DFT results

According to r²SCAN+rVV10 with HSE06 band edges, the point defect C_P in fibrous red phosphorus (P) (Wyckoff 2i, at 0.04 0.1 0.35 in direct coordinates) has a ZPL energy for electron capture by the 0 charge state of 1.30 eV, a structural relaxation energy after a defect of charge 0 captures an electron of 0.28 eV, an average vibrational quantum for electron capture by a centre of charge 0 of 47 meV, a lower bound on the electron–phonon coupling strength (Huang–Rhys S) for electron capture at defect charge 0 of 5.8, a classical barrier for nonradiative electron capture in the 0 charge state of 0.96 eV and a PL band maximum ħω_max for radiative capture of a CBM electron in charge state 0 of 1.03 eV.
At the r²SCAN with HSE06 band edges level, interstitial H in Ag3AuSeS in I213 (in the growth that favours it most) shows a charge-state +1 formation energy (EF at the VB maximum) of 0.68 eV, a charge-state 0 formation energy (EF at the VB maximum) of 1.68 eV and a charge-state -1 formation energy (EF at the VB maximum) of 3.03 eV.
According to r²SCAN+rVV10, the trigonal S4 Se2 W3 (0001) surface in P3m1, #156 (S-terminated, with W, S, S, W, S and Se beneath, from the bulk band edges) has a CBM depth below vacuum of 4.26 eV.
According to PBE0, the Sc_Hf–Sr_Hf pair in monoclinic hafnium zirconate in Pc, #7 (long-range-ordered alloy) (remark: the host may rearrange around Sc_Hf–Sr_Hf(+1)) has a (0/+) defect level above the top of the valence band of 1.04 eV.
At the r²SCAN+rVV10 level, rhombohedral In1 O3 Sb1 in R-3, #148 shows an exfoliation energy per unit area of 14.8 meV/Å^2, an energy per atom required to isolate a layer from the bulk of 37 meV per atom and an ionization potential of the 2D sheet of 5.80 eV.
At the DFT-HSE06 level, the point defect N_O in zircon (ZrSiO4) shows a M_tot (q = +2) of 1 μ_B, a M_tot (q = +1) of 0 μ_B, a M_tot (q = 0) of 1 μ_B and a M_tot (q = -1) of 0 μ_B.
At the DFT-r2SCAN level, the tetragonal Ba3 Hf2 O7 (112) surface in I4/mmm, #139 (terminated by Ba (out of BaO), with O (out of BaO) and 2 O beneath, from the bulk band edges) shows an ionisation energy of 4.26 eV.
At the DFT-r2SCAN level, Ni/Zr site exchange in cubic Laves phase ZrNi2 (charge: 0) shows an energy required to interchange two atoms on nearby lattice sites of -0.23 eV.